Computed values

Calculations on Pt4In3Sn intermetallic (space group I4/mmm, no. 139) with rev-vdW-DF2 yield an average DOS within approximately ±0.2 eV of the Fermi level of 0.384 states/eV per atom.
Calculations on Y2AuPd3 (space group P4mm) (+1.5% uniaxial strain along [100]) with LDA (remark: doubtful) yield an average DOS within approximately ±0.2 eV of the Fermi level of 0.432 states/eV per atom.
With r²SCAN, we obtain for WPt4Ni3 intermetallic (space group I4/mmm, no. 139) (remark: doubtful: the average over energy may be far from the value at the Fermi level itself, and can even change the other way) an average DOS within approximately ±0.2 eV of the Fermi level of 1.083 states/eV per atom.
Calculations on La4Ir3Cu (space group Pmm2) with r²SCAN yield an average DOS within approximately ±0.2 eV of the Fermi level of 0.565 states/eV per atom.
Calculations on Co5Cu intermetallic (space group P2/m, no. 10) ((010) in-plane biaxial strain of +3%, no out-of-plane cell relaxation) with TPSS yield an average DOS within approximately ±0.2 eV of the Fermi level of 1.007 states/eV per atom, a spin polarization P close to the Fermi level of -69.55 % and a largest single-site spin moment (m_max) of 1.723 μ_B.
Calculations on HoGa2 intermetallic (space group Fd-3m, no. 227) with WC yield an average DOS within approximately ±0.2 eV of the Fermi level of 5.321 states/eV per atom, a spin polarization P close to the Fermi level of -89.87 % and a largest single-site spin moment (m_max) of 3.552 μ_B. Experimentally, HoGa2 (P6/mmm) has an ordered moment of 9.5 μB (for Ho, 4.2 K).
With HSE06, we obtain for MoAs2 (space group C2/m) (+3.6% biaxial strain in the (001) plane) an average DOS within approximately ±0.2 eV of the Fermi level of 0.325 states/eV per atom.
Calculations on Na6HgSn2 (space group C2/m) with PBEsol yield an average DOS within approximately ±0.2 eV of the Fermi level of 0.169 states/eV per atom.
Calculations on lead hafnium niobium selenide (Pb2HfNbSe6) (space group P4/mmm, no. 123) with r²SCAN yield an average DOS within approximately ±0.2 eV of the Fermi level of 0.406 states/eV per atom.
Calculations on Hf4Mn intermetallic (space group I4/m, no. 87) (in the unit cell of Ta4Mn) with OFR2 yield an average DOS within approximately ±0.2 eV of the Fermi level of 0.888 states/eV per atom.
With r²SCAN, we obtain for Cu2InBi intermetallic (space group P4mm, no. 99) (in the unit cell of Ni2InBi) an average DOS within approximately ±0.2 eV of the Fermi level of 0.290 states/eV per atom and a ⟨v_F⟩ of 10.59 10⁵ m/s.
Calculations on cesium potassium uranium bromide (CsKUBr6) (space group F-43m, no. 216) ((111) in-plane biaxial strain of +1.5%, no out-of-plane cell relaxation) with r²SCAN (remark: doubtful: the cells may be in different spin or electronic states, so their differences needn't come from the stated change) yield an average DOS within approximately ±0.2 eV of the Fermi level of 0.564 states/eV per atom, a largest single-site spin moment (m_max) of 1.970 μ_B, a strain energy per atom of -41.88 meV per atom and a mean in-plane stress σ_∥ (positive = tensile) of 0.227 GPa.
Calculations on niobium chromium molybdenum boride (Nb4CrMoB4) (space group P4/m, no. 83) (in the unit cell of Nb4CrCuB4) with r²SCAN yield an average DOS within approximately ±0.2 eV of the Fermi level of 0.317 states/eV per atom, a Voigt–Reuss–Hill shear modulus of 214.7 GPa, a VRH-averaged elastic modulus E of 523.0 GPa, a second-order elastic constant C11 of 623.4 GPa, a second-order elastic constant C12 of 145.7 GPa and a second-order elastic constant C13 of 179.5 GPa.
Calculations on rubidium potassium mercury antimonide (Rb3K2HgSb2) (space group R-3m, no. 166) with PBEsol yield an average DOS within approximately ±0.2 eV of the Fermi level of 0.477 states/eV per atom.
With PBEsol, we obtain for ruthenium zinc silicide (Ru3ZnSi2) (space group P4/mmm, no. 123) (under 6 GPa pressure) an average DOS within approximately ±0.2 eV of the Fermi level of 0.616 states/eV per atom.
With r²SCAN, we obtain for InGa2BSb4 (space group R3m) (at 2 GPa) an average DOS within approximately ±0.2 eV of the Fermi level of 0.059 states/eV per atom.
With TM, we obtain for W3Mo2Ru3 intermetallic (space group Pm, no. 6) an average DOS within approximately ±0.2 eV of the Fermi level of 0.996 states/eV per atom.
Calculations on Pd3Sn4 intermetallic (space group R-3m, no. 166) with SCAN yield an average DOS within approximately ±0.2 eV of the Fermi level of 0.332 states/eV per atom.
With PBEsol+SOC, we obtain for Ti2FeCu (space group P4/mmm) an average DOS within approximately ±0.2 eV of the Fermi level of 1.006 states/eV per atom.
With r²SCAN, we obtain for ordered Sn2.5Ge0.5C2 (space group Cm, no. 8) an average DOS within approximately ±0.2 eV of the Fermi level of 0.165 states/eV per atom.
With HSEsol, we obtain for strontium copper manganese germanide (SrCuMnGe2) (space group I-4m2, no. 119) an average DOS within approximately ±0.2 eV of the Fermi level of 0.205 states/eV per atom, a spin polarization P close to the Fermi level of 34.03 % and a largest single-site spin moment (m_max) of 4.171 μ_B.
Calculations on InY2Pd3 intermetallic (space group P4/mmm, no. 123) with r2SCAN+SOC (remark: doubtful: the k-mesh, or the interpolation on it, may be too coarse) yield an average DOS within approximately ±0.2 eV of the Fermi level of 0.500 states/eV per atom.
With BEEF-vdW, we obtain for ZrNbSe2Te2 (space group P3m1) an average DOS within approximately ±0.2 eV of the Fermi level of 0.598 states/eV per atom.
Calculations on hafnium telluride (Hf3Te4) (space group C2/m, no. 12) (under 4.5 GPa pressure) with mBEEF yield an average DOS within approximately ±0.2 eV of the Fermi level of 0.415 states/eV per atom.